Simulation summary

When interstitial W in As2Se3 (space group C2/m) is calculated with DD-RSH-CAM (remark: a lower state may be missing; a charge may not be stable; a further charge may be stable; this method missed its lab check), the lower limit of the stable charge states is -2 e.
We ran DFT (r2SCAN) on Cl at the Rh Σ11 (113) symmetric tilt GB with [1-10] tilt axis (fcc) (solute swapped for a Rh atom 1.3 Å from the plane of the boundary, one per 0.84 nm² of boundary area) (remark: this method missed its lab check) and found that its energy change on moving the solute from a substitutional site in bulk Rh to the segregation site is -0.82 eV.
When the second intermediate in the aqueous cleavage of the Si-N bond of Si(OSiH3)2(NH2)-NHSiH3 (a cluster model of silicon oxynitride) by water (3 further explicit waters, in pure water, associative path; at this point: adduct) is calculated with B3LYP-D4/C-PCM, the Si–N distance to the leaving group is 2.074 Å.
We ran r2SCAN + transition-state theory on H interstitial in amorphous Ga-Zn-O (Ga:Zn = 1:5) (site-averaged) (remark: a learned potential made the glass; not checked against measurements) and found that its base-10 logarithm of the transition-state-theory rate (per second) of the lowest-barrier proton migration step to another O, q = +1, 100 °C is 4.0, its base-10 logarithm of the transition-state-theory rate (per second) of the lowest-barrier proton migration step to another O, q = +1, 250 °C is 6.6 and its base-10 logarithm of the transition-state-theory rate (per second) of the lowest-barrier proton migration step to another O, q = +1, 400 °C is 8.0.
We ran PBEsol + Landauer transport on S substituting for Al at the (211) twin boundary in θ-CuAl2 (number of solute atoms per unit GB area = 2.71 nm⁻²) (remark: the same calculation in r2SCAN missed its lab check on pure metals' clean boundaries; may include another fault beside the boundary; may not be converged) and found that its RA_doped − RA_clean is 0.271 fΩ m², its specific resistance (resistance × area) is 1.14 fΩ m², its average reflection probability R is 52.9 % and its area-normalised Landauer conductance, G/A is 0.4651 ×10¹⁵ S/m².
We ran hybrid DFT (HSE06) on Ge substitutional at the Sn site of freestanding single-layer 1T-SnS2 (remark: a lower bound, as the guest's own compounds aren't counted; not checked against measurements) and found that its formation energy of the neutral defect under Sn-rich conditions, with μ_Ge referenced to diamond-structure Ge is 0.81 eV and its formation energy of the neutral defect under S-rich conditions, with μ_Ge referenced to diamond-structure Ge is -0.55 eV.
We ran HSE06+rVV10 on r2SCAN+rVV10 geometries on one Al atom on free-standing monolayer 1H-WSe2 with a vacancy of one W and three of its Se neighbours (cut from the upper face) (remark: not checked against measurements; a trap on the path costs more to leave; from below, a trap on the path costs more to leave; leaving the opening costs more) and found that its penetration barrier from above, relative to the landing site is 0.12 eV and its penetration barrier from below, relative to the landing site is 1.23 eV.
We ran RPBE on rescaled r2SCAN geometries on N trapped at a vacancy of Si in RhSi (space group Pnma) (N next to 2 Si and 3 Rh) (remark: not checked against measurements) and found that its interstitial N–vacancy binding energy without zero-point correction (positive = attractive) is 0.94 eV and its vacancy trap binding energy for the nitrogen interstitial (attraction positive, r2SCAN ZPVE included) is 0.98 eV.